Ti3MnRu2O (Fd-3m) was studied in r2SCAN meta-GGA, where its ΔHf equals -1.09 eV per atom.
Within r2SCAN meta-GGA, IrNi11 (P-3m1) is found to have a ΔHf of 0.04 eV per atom.
Within r2SCAN meta-GGA, FeNi2Y2 (Cmce) is found to have a ΔHf of -0.27 eV per atom.
Within r²SCAN+rVV10, Cu6InP3 (P4/mmm) is found to have a ΔHf of 0.10 eV per atom.
Hf2Ta4W7 (R-3m) was studied in r2SCAN meta-GGA, where its ΔHf equals -0.06 eV per atom.
Within r2SCAN meta-GGA, Co3Ni3Cu (P2/m) is found to have a ΔHf of 0.00 eV per atom.
Within r2SCAN meta-GGA, BaF8W (Pna21) is found to have a ΔHf of -3.31 eV per atom.
Within r2SCAN meta-GGA, AlHfO6V (P21/c) is found to have a ΔHf of -3.15 eV per atom.
Within r²SCAN+rVV10, Bi4Cr2Sn (P-3m1) is found to have a ΔHf of 0.07 eV per atom.
Within r2SCAN meta-GGA, Ba3CaGeN4 (Pnna) is found to have a ΔHf of -0.75 eV per atom.
Within r2SCAN meta-GGA, InPd2Ti2 (P4/mbm) is found to have a ΔHf of -0.54 eV per atom.
Ag5AlS4 (Cc) was studied in r²SCAN+rVV10, where its ΔHf equals -0.38 eV per atom.
Within HSE06 hybrid DFT, As2Ba2Mn2Te3Zn2 (I-4m2) is found to have a ΔHf of -1.00 eV per atom.
Within r2SCAN meta-GGA, AlInO4Sr (Pnma) is found to have a ΔHf of -2.74 eV per atom.
FeO4Zn3 (P21) was studied in r²SCAN+U, where its ΔHf equals -1.62 eV per atom.
Within r²SCAN+U+rVV10, ClCo2F3 (C2/m) is found to have a ΔHf of -1.99 eV per atom.